| Compound | Symmetry | Method | Nearest-neighbor distance averaged over S atoms [Å] |
|---|---|---|---|
| BaLaCuS3 | P2_1/m, #11 | DFT-HSE06 | 2.544 |